First-principles data

MS-PBEl gives palladium substituting for platinum (Pd_Pt) in Pt2CuIn4 (No. 166) (1 out of 8) (remark: doubtful: it includes the strain energy of another functional's geometry) a substitution energy of 0.24 eV.

r²SCAN gives V2Pd9Bi (No. 123) a lattice constant a of 3.959 Å and a lattice constant c of 11.87 Å.

r²SCAN gives a (100)-oriented Ti5PtZn2 surface (No. 139) (film 9.5 angstroms in thickness) a density of states within about 0.2 eV of the Fermi level of 1.264 states/eV per atom.

HSE06 predicts that a (100)-oriented Au3InSb2 surface (No. 139) (film 7.9 angstroms in thickness) has a work function of 4.66 eV.

DD-r²SCANH gives iodine substituting for bromine (I_Br) (5-fold site) in Li2MgBr4 (No. 65) (doped with 6.25% iodine) a theoretical widest gap near the Fermi level of 6.998 eV and a theoretical gap between filled and empty levels of 6.998 eV.

r²SCAN+D3(BJ)-ATM predicts that zirconium substituting for silver (Zr_Ag) in tetragonal AgInS2 (1 out of 10) (remark: doubtful: it includes the strain energy of another functional's geometry) has a substitution energy of -0.01 eV.

rVV10 predicts that nitrogen substituting for sulfur (N_S) (site 2 of 2) in Pt3S2Se2Te2 (No. 156) (1 out of 8) has a substitution energy of 3.38 eV.

PBEsol predicts that oxygen substituting for nitrogen (O_N) (site 3 of 4) in InAl2N2P (No. 8) (1 out of 12) has a substitution energy of -1.47 eV.

r²SCAN predicts that ordered La3AsSb0.5P0.5Bi (No. 12) has a mean distance from Bi to its 6 nearest neighbours of 3.274 Å and a mean distance from P to its 6 nearest neighbours of 3.111 Å.

SevenNet-l3i5+D3(BJ) (machine-learned potential) gives the neutral fluorine interstitial (F_i) in ordered InSe0.875S0.125 (No. 156) (48-atom cell, μi = μi(pure element)) a formation energy of -2.79 eV.

PET-OMat-S (machine-learned potential) predicts that a (010)-oriented PtNi5Al6 surface (No. 65) (film 12.3 angstroms in thickness) has a surface energy of 1.54 J/m².

PET-OMAD-S (machine-learned potential) gives a (100)-oriented ordered Hf0.5Zr0.5TiAs surface (No. 107) (film 3.7 angstroms in thickness) a surface energy of 1.93 J/m².